DFT results

orthorhombic Al4B3Sb7 (space group Imm2); PET-OMat-S (machine-learned potential); Debye temperature derived from elastic moduli 317.1 K
tetragonal SnGe3C6 (space group I-4m2); GFN1-xTB (tight binding); Debye temperature derived from elastic moduli 643.0 K